ωB97X-D3(BJ) gives gaseous TaCl4(OSiH3)⁺ (doublet, cation of: tetrachloro(siloxo)tantalum) a vibrational zero-point energy of 0.959 eV.
r2SCAN + T-matrix and Boltzmann transport gives P-site Bi in zincblende indium phosphide (space group F-43m) (neutral, 1e20 defects/cm³, 300 K, relaxation-time approximation) (remark: this method missed its lab check) a frequency at which the cumulative κL reaches 50% of its total of 1.6 THz and a phonon mean free path Λ corresponding to a normalized cumulative thermal conductivity of 50% of 210 nm.
r2SCAN+rVV10 with HSE06 band edges predicts that Te-site Sb in cubic zinc telluride (remark: a further charge may be stable; this method missed its lab check) has a highest stable charge q of 0.00 e and a lowest stable net charge of -1 e.
RPBE on r2SCAN geometries gives a substitutional W atom in rhodium (space group Fm-3m) (remark: not checked against measurements) a heat of solution of W from bulk tungsten of -1.07 eV.
r²SCAN predicts that L12 Al3Lu(111) under a thin melt-quenched Al2O3 layer (layer of 50 atoms per nm², mean of 2 samples, 120 Å² surface cell) (remark: not checked against measurements; a learned potential made the layer) has a share of surface-reflected electrons that conserve k∥ of 0.33 and an interband reflection fraction for electrons of 0.43.
B2GP-PLYP-D3(BJ)//ωB97X-D3(BJ) predicts that the gas-phase dissociative electron attachment e⁻ + PO(OMe) → P(OMe)⁻ + O (remark: not checked against measurements) has a minimum energy thermochemically required for the reaction at 0 K of 6.46 eV.
PBEsol on r2SCAN+rVV10 geometries predicts that an isolated slab with 5 metal-atom layers built from bulk ferroelectric Pca21 ZrO2 in the (111) orientation (polar axis c, with 1 × (F⁻ added on the positive face and O replaced by F on the negative face) per 46 Å² cell) (remark: not checked against measurements) has a surface formation energy (mean of both faces, relative to the crystal and free HF and H2O at 0 K) of 0.77 J/m2, a total energy referenced to the monoclinic (P21/c) bulk crystal and isolated HF and H2O at T = 0 K of 272.7 meV per cation, a total energy of the corresponding bulk phase relative to the bulk m-phase (P21/c) of 52.3 meV per cation, a reaction energy ΔEr of the bare film with HF, releasing H2O, per pair of charges placed on the faces (negative if exothermic) of -2.966 eV and a ΔE_vac (P+ surface minus P− surface) of 0.31 eV.
r²SCAN predicts that an interstitial N atom in tetragonal rutile tin dioxide has a nearest-neighbor N-O distance (charge state +3) of 1.29 angstrom, a nearest-neighbor N-O distance (charge state +2) of 1.35 angstrom, a nearest-neighbor N-O distance (charge state +1) of 1.23 angstrom and a nearest-neighbor N-O distance (charge state 0) of 1.33 angstrom.
r²SCAN predicts that an O atom (bonded to 3 In and 1 Ga; 3.52 Å from the defect) at interstitial H (charge -1; as H on metal; nearest metals Ga at 1.6 Å, Zn at 2.0 Å, Ga at 2.6 Å, Zn at 3.1 Å and In at 3.2 Å) in InGaZnO4 (amorphous, low density, 5.53 g/cm³) (remark: not checked against measurements; a learned potential made the glass; usually not the lowest form at this charge; without the cell's charged background, about 0.2 eV higher per unit of positive charge; with the core hole its sign may differ) has an initial-state oxygen 1s core-electron binding energy minus its mean value in the film without defects of -0.01 eV and an initial-state contribution to the O 1s binding energy shift, referenced to the same atom with no defect present of -0.01 eV.
ωB97M-V/SMD//B3LYP-D4 gives Si–F bond breaking by H3PO4-assisted water attack on the Si(OSiH3)3–F cluster model of fluorinated SiO2 in aqueous media (3 further explicit waters, etchant at 1 mol/L, associative path) (remark: this method missed its lab check; a structure keeps a stray imaginary mode) a ΔG(IM2) relative to isolated reactants (adduct, T = 25 °C) of 63.8 kJ/mol.
r²SCAN gives the H-N pair (H_i–N_i) in wurtzite aluminum nitride (charge 0, atom: N with 4 Al at 1.84 to 1.89 Å, 2.5 Å from the defect) a N Bader charge q (ground state) of -2.37 e and a Bader charge difference Δq of N (defective minus pristine crystal) of 0.03 e.
HSE06 + transition-state theory with a kT/h prefactor gives regular indium-oxygen bond near the interface of amorphous Al2O3 on amorphous InGaZnO4 (2.0 Å into the amorphous InGaZnO4 from interface 1, total charge 0, reaction: In-O + NH3 → In-NH2 + H-O) (remark: one path at one site in one model; the bonds that change differ from those named; an end point may not be fully relaxed; more than one step, with one saddle converged; not checked against measurements) a log10 of the ZPE-corrected forward rate constant in s⁻¹ at 125 °C of 3.4 and a log10 of the ZPE-corrected forward rate constant in s⁻¹ at 400 °C of 7.5.
r²SCAN gives interstitial Al in NiSi (space group Pnma) (remark: not checked against measurements; it pushes an atom of Ni off its site) a heat of solution of Al from bulk aluminum of 2.21 eV.
HSE gives Si on N's site in wurtzite GaN (space group P63mc) (charge 0, spin 1/2, about C1 symmetry, nucleus: Si with 4 Ga at 2.22 to 2.31 Å, part of the defect and with the most spin) a Voronoi atomic spin population ρ of 0.405 electrons, a s contribution to the site's PAW-sphere spin magnetisation of 0.004 electrons, a p-projected spin magnetization within the atom's PAW sphere of 0.189 electrons and an integrated d spin density inside the atomic PAW sphere of 0.005 electrons.
ωB97X-D3(BJ) gives gaseous AsBr2 (name: arsenic dibromide) a q_Hirshfeld(As) of 0.20 e, a Hirshfeld charge per Br atom of -0.10 e, a Hirshfeld spin density on As of 0.79 and a Hirshfeld spin population per Br atom of 0.11.
detailed balance with unit sticking on optB88-vdW//rev-vdW-DF2 predicts that MoOBr adsorbed on the Si-terminated (10-11) surface of hexagonal MoSi2 (remark: the same calculation in rev-vdW-DF2 missed its lab check on binding energies) has a log10 of the desorption rate constant in s⁻¹ at 200 °C of -38.6, a log10 of the desorption rate constant in s⁻¹ at 300 °C of -28.6 and a log10 of the desorption rate constant in s⁻¹ at 400 °C of -21.5.
rev-vdW-DF2 predicts that subsurface N interstitial in Ru(10-10) (1.4 N atoms/nm², most stable site up to 2.15 Å deep) has a N vibrational frequency (lowest of three modes, frozen lattice) of 257 cm^-1, a middle of three vibrational eigenfrequencies with only the N atom free to move of 451 cm^-1 and a N vib. freq. (fixed host, max. of 3 modes) of 722 cm^-1.
DLPNO-CCSD(T)/CBS//B3LYP-D4 plus ωB97M-V/SMD solvation predicts that the aqueous cleavage of the Si-N bond of Si(NH2)2F-NHSiH3 (a cluster model of silicon nitride) by OH⁻ (1 further explicit water, etchant at 1 mol/L, associative path) (remark: this method missed its lab check; with so few waters the separated reactants lie too high, so the etchant seems too reactive; ωB97M-V's Si-N barriers are far below those from measured etch rates) has a free energy of activation ΔG_act (25 °C, max. rise from reactants or any prior minimum) of 43.4 kJ/mol and a base-10 logarithm of the per-bond Eyring rate in s⁻¹ at 25 °C and an etchant concentration of 1 mol L⁻¹ of 5.2.
r2SCAN-D4//ωB97X-D3(BJ) gives the gas-phase ion-pair formation e⁻ + Mo(PhEt)2 → Mo(PhEt)⁻ + PhEt⁺ + e⁻ (PhEt: ethylbenzene) (remark: not checked against measurements) a minimum energy thermochemically required for the reaction at 0 K of 11.49 eV.
PBEsol + Boltzmann transport with a constant mean free path predicts that RbAu5 (space group P6/mmm) (r2SCAN structure) (remark: the same calculation in r2SCAN missed its lab check; a component's sign depends on the scattering that is assumed) has a low-field Hall coefficient R0 for H ∥ a at T = 295 K of -1.02 ×10⁻¹⁰ m³/C, an ordinary Hall resistivity per unit field ρH/B at 295 K for weak B along c (negative for electron-like conduction) of -3.33 ×10⁻¹⁰ m³/C and an orientationally averaged weak-field ordinary Hall coefficient at 295 K of -1.79 ×10⁻¹⁰ m³/C.
RPBE on r2SCAN+rVV10 geometries predicts that one Bi atom on a suspended graphene membrane with two adjacent carbon atoms missing (remark: not checked against measurements; leaving the opening costs more) has a trans-sheet penetration energy barrier measured from the as-landed position of 2.71 eV.
PBEsol (partly with r2SCAN force constants) + T-matrix and Boltzmann transport gives Zn-site La in B4 zinc oxide (charge +1, no free-carrier scattering, averaged over directions) (remark: the same calculation in r2SCAN missed its lab check on dopants that give free carriers; the defect's scattering is probably a little low) a concentration of defects at which the phonon thermal conductivity at 300 K falls by 10% of 5.3e+18 per cm³ and a concentration of defects at which the phonon thermal conductivity at 300 K falls by 50% of 1.3e+20 per cm³.
PBE0-D3(BJ) predicts that gaseous Zn(GeH3)Cl has a dipole moment of 2.09 D, an energy of the highest-lying occupied molecular orbital of -8.25 eV, a calculated HOMO-LUMO energy gap of 7.20 eV, a zero point energy of 63.9 kJ/mol, a S° at T = 298 K of 321 J/(mol K) and a strongest infrared absorption peak, harmonic wavenumber of 785 cm^-1.
RPBE ΔSCF on r2SCAN+rVV10 geometries gives an N atom (in C6H18HfN3; bonded to 2 C and Hf, and to W of the surface; one of 2 alike) of the adsorbed product of the step Hf(NMe2)4 → Hf(NMe2)3* + NMe2* on bare W(110) slab (coverage 0.88 per nm²) (remark: its lab check passed, but had no case like this; the product may have lower forms) a N 1s binding energy (referenced to the Fermi level, calibrated to one measured line) of 398.70 eV.
optB88-vdW//rev-vdW-DF2 gives an acac overlayer on the mixed Al/Rh termination of RhAl(110) (1.77 nm² cell, acac: acetylacetonate) (remark: not checked against measurements; the surface itself rearranges; at best metastable in rev-vdW-DF2) an adlayer energy of formation normalized per adsorbate, 5.1 adsorbates per nm², reference gases CH4, H2O and H2 of 4.58 eV.
r²SCAN predicts that O at a vacancy trap on the Ti sublattice of pentatitanium trisilicide (space group P63/mcm) (the lowest of the inequivalent Ti sites, O next to 5 Ti) (remark: not checked against measurements; includes the vacancy's move to another kind of site; a site further from the vacancy may bind it more) has a ZPE-uncorrected E_bind(O_i–vacancy) with attraction taken as positive of -0.60 eV and a binding energy Eb between the vacancy and the O interstitial (zero-point vibrations included, positive if binding is favourable) of -0.60 eV.
ωB97M-V//ωB97X-D3(BJ) predicts that the gas-phase oxidative addition Rh(EtCp) + HCl → RhH(EtCp)Cl (remark: this method missed its lab check on transition metals' reaction enthalpies) has a ΔH of reaction at 298 K of -187.4 kJ/mol, a ΔG_rxn (100 °C, 1 bar) of -127.3 kJ/mol, a ΔG_rxn (200 °C, 1 bar) of -110.7 kJ/mol, a ΔG_rxn (300 °C, 1 bar) of -94.2 kJ/mol and a ΔG_rxn (400 °C, 1 bar) of -77.7 kJ/mol.
harmonic transition-state theory on r2SCAN+rVV10//rev-vdW-DF2 predicts that the decomposition of surface-bound CCO to surface-bound C2 and oxygen adatom on Ir(111) (remark: the same calculation in rev-vdW-DF2 missed its lab check on barriers) has a log10 of the forward rate coefficient in s⁻¹ at 200 °C of -20.8, a log10 of the forward rate coefficient in s⁻¹ at 300 °C of -15.1, a log10 of the forward rate coefficient in s⁻¹ at 400 °C of -11.1 and a lg(k_rev/s⁻¹) at 300 °C, site-normalised, unit coverages of -3.5.
ωB97M-V/SMD//B3LYP-D4 predicts that Si–N bond scission by aqueous HF/CH3COOH in the SiN_x model cluster Si(OH)3-NHSiH3 (3 further explicit waters, etchant at 1 mol/L, its parts already together, associative path) (remark: this method missed its lab check; ωB97M-V's Si-N barriers are far below those from measured etch rates) has a free energy of activation ΔG_act (25 °C, max. rise from reactants or any prior minimum) of 36.2 kJ/mol and a log10 of the pseudo-first-order Eyring rate constant per bond in s⁻¹ at 25 °C and 1 mol/L preassociated etchant of 6.5.
LC-ωPBE-D3(BJ)/SMD//B3LYP-D4 gives Si-H cleavage by NH2O⁻(aq) in SiH(SiH3)2-H (cluster model for Si) (3 further explicit waters, etchant at 1 mol/L, associative path) (remark: this method missed its lab check; the change with temperature is unreliable) a base-10 logarithm of the per-bond Eyring rate in s⁻¹ at 80 °C and an etchant concentration of 1 mol L⁻¹ of 0.3.
r²SCAN predicts that Pca2₁ ZrO2 with 6.25% Y on cation sites, compensated by vacancies on 1.56% of O sites ((111) film at -3% biaxial strain, one quasi-random Zr30Y2O63 cell, uniform polarization reversal through the tetragonal structure) (remark: not checked against measurements) has a ferroelectric switching barrier of 18.1 meV per formula unit, an energy offset of the reversed-polarization state from the starting state, without dopant migration of 15.0 meV per formula unit and a switched charge density along c divided by two (Ps) of 47.5 μC/cm2.
optB88-vdW//rev-vdW-DF2 gives SiF2N(CH3)2* → N(CH3)2* + SiF2* over the Si-terminated (011) facet of IrSi (b < a < c) (remark: not checked against measurements) a surface reaction energy ΔE, each adsorbate in its own cell of 0.40 eV.